TiAl3 (P63/mmc) by LAK -> density of states within about 0.2 eV of the Fermi level 0.558 states/eV per atom, energy relative to the I4/mmm structure 80.37 meV/atom
orthorhombic TaMo$_{5}$ (Cmmm, #65), -1% biaxial strain in the (001) plane by AM05 -> density of states within about 0.2 eV of the Fermi level 0.498 states/eV per atom
tetragonal Ni$_{2}$GeS$_{4}$ (I$\bar{4}$2m, #121) by TM (remark: doubtful: a missing or small moment may come from starting with too little spin, or none) -> density of states within about 0.2 eV of the Fermi level 0.812 states/eV per atom
rhombohedral BaPd$_{2}$Si (R$\bar{3}$m, #166) by HSE06 hybrid DFT -> density of states within about 0.2 eV of the Fermi level 0.526 states/eV per atom, mean Fermi velocity 6.297 10⁵ m/s
monoclinic Pt$_{6}$CdAg$_{3}$ (Pm, #6) by HSE12s -> density of states within about 0.2 eV of the Fermi level 0.413 states/eV per atom
orthorhombic NiAuIn (Imma, #74), +2% uniaxial strain along [010] by OFR2 -> density of states within about 0.2 eV of the Fermi level 0.442 states/eV per atom, energy relative to the unstrained cell 1.559 meV/atom, uniaxial stress, positive in tension 1.514 GPa
tetragonal Ca$_{2}$Rh (I4/mmm, #139) by HISS -> density of states within about 0.2 eV of the Fermi level 0.383 states/eV per atom, mean Fermi velocity 8.061 10⁵ m/s
ZrTiMo2N4 (Pmmm) by HSE06 hybrid DFT -> density of states within about 0.2 eV of the Fermi level 0.495 states/eV per atom
HfMnAu4 (P4/mmm), at 4 GPa by HSE06 hybrid DFT -> density of states within about 0.2 eV of the Fermi level 0.253 states/eV per atom, spin polarisation near the Fermi level 18.30 %, largest spin moment on one atom 4.482 μB
tetragonal Ta$_{2}$VC$_{2}$Si (I4mm, #107) by HISS -> density of states within about 0.2 eV of the Fermi level 0.181 states/eV per atom
cubic Mo$_{6}$RhAg (Pm$\bar{3}$, #200) by r2SCAN+D3(BJ)-ATM -> density of states within about 0.2 eV of the Fermi level 1.117 states/eV per atom
BaGeN (R-3m) by vdW-DF2 -> density of states within about 0.2 eV of the Fermi level 1.214 states/eV per atom